Ag on one Si site 4.5 Å below the Si-terminated hexagonal MoSi₂(10-11) surface by RPBE on rescaled rev-vdW-DF2 geometries (remark: the same calculation in rev-vdW-DF2 missed its lab check on pure metals) → E_sub (Ag replacing Si, solid Ag and Si as references) 2.59 eV
Sc substituting for one Ru atom at a depth of 4.6 Å in Ru(10-10) by RPBE on rescaled rev-vdW-DF2 geometries (remark: the same calculation in rev-vdW-DF2 missed its lab check on pure metals) → E_sub (Sc replacing Ru, solid Sc and Ru as references) -0.23 eV